Simulation summary

| formula | case | functional | remark | E_vac − E_CBM [eV] |
|---|---|---|---|---|
| GaTeCl | 2D sheet | DFT-PBE | - | 4.35 |
| MoS2 | sheet | DFT-PBE | - | 4.25 |
| Ge₂SbAlS₅ | 2D sheet, both in-plane lattice constants changed by +1.6% | DFT-HSE06 | doubtful | 4.17 |
| BiSc₅Se₂Te₇ | 2D sheet | LAK | doubtful | 4.79 |
| As₂S₃ | 2D sheet | HSE06@PBE | - | 4.10 |
| InCl | 2D sheet | HSE06@PBE | - | 2.25 |
| GaSe | sheet | LAK | - | 3.68 |
| ZrSSe | 2D sheet, same cell size and shape as SnSSe | PBEsol+SOC | - | 5.31 |
| PtS₂ | 2D sheet | DFT-PBEsol | - | 4.60 |
| InS | sheet | DFT-PBEsol | - | 4.78 |
| W₂MoS₆ | 2D sheet, +1.6% in-plane uniaxial strain perpendicular to the shortest lattice vector | DFT-PBEsol | - | 4.05 |
| ordered W₀.₅Mo₀.₅SSe | 2D sheet | DFT-PBEsol | - | 3.77 |
| ordered In₀.₅Ga₀.₅S | 2D sheet | DFT (LDA) | doubtful | 4.63 |
| WSTe | 2D sheet | DFT-PBE | doubtful | 3.06 |
| ordered Hf₀.₅Ti₀.₅S₂ | 2D sheet | revTPSS | - | 5.64 |
| NaSbSeTe | 2D sheet, uniaxial strain of -2.4% parallel to the shortest primitive vector | r²SCAN+D3(BJ) | - | 4.31 |